SnGe3 [R-3m], Al substituting for Sn, 1 in 8 by LDA -> density of electronic states g(E) within roughly 0.4 eV on either side of the Fermi level 0.123 states/eV per atom